Simulation summary

According to harmonic transition-state theory on optB88-vdW//rev-vdW-DF2, the reaction Ta(CH3O)* → Ta* + CH3O* on Si-terminated TaSi2(10-12) (remark: the same calculation in rev-vdW-DF2 missed its lab check on barriers; the saddle has no imaginary mode on a rigid slab; the barrier may be too low, as DFT didn't follow the whole path) has a log10 of the forward rate constant in s⁻¹ at 200 °C of -6.9, a log10 of the forward rate constant in s⁻¹ at 300 °C of -3.7, a log10 of the forward rate constant in s⁻¹ at 400 °C of -1.4 and a common logarithm of the rate constant of the back reaction in s⁻¹ per site, at 300 °C and unit coverages of 6.7.
According to harmonic transition-state theory on optB88-vdW//rev-vdW-DF2, WO((CH3)3CN)* → WO* + (CH3)3CN* on the W(110) surface (remark: the same calculation in rev-vdW-DF2 missed its lab check on barriers; an earlier saddle may be higher) has a log10 of the forward rate constant in s⁻¹ at 200 °C of 2.2, a log10 of the forward rate constant in s⁻¹ at 300 °C of 4.0, a log10 of the forward rate constant in s⁻¹ at 400 °C of 5.3 and a common logarithm of the rate constant of the back reaction in s⁻¹ per site, at 300 °C and unit coverages of 4.7.